Calculated properties

rs-Zn0.67Mg0.33O with 8.33% In and 4.17% charge-compensating vacancies on the cation sites, fully relaxed, single Zn26Mg16In4O48 SQS
functional: LDA
remark: not checked against measurements
a: 4.230 Å

zinc blende Zn0.67Mg0.33O with Ce on 4.17% of the cation sites and compensating vacancies on 4.17% of the cation sites, stress-free, one quasi-random Zn28Mg16Ce2O48 cell
functional: r2SCAN
remark: not checked against measurements
a: 4.572 Å

zinc blende BeO with Zn on 41.7% of the cation sites, stress-free, one quasi-random Be28Zn20O48 cell
functional: r2SCAN+rVV10
remark: not checked against measurements
a: 4.101 Å

anatase TiO2 with 1 Al for Ti and 1 V for Ti in 16 formula units, lowest arrangement found, stress-free, space group Pm, the ideal anatase cell's axes a ≤ b
functional: LDA
remark: not checked against measurements
lattice constant a: 3.728 Å
b: 3.730 Å
cell length c: 9.425 Å
V/f.u.: 32.76 Å3
maximum lattice angle deviation from 90°: 0.2 deg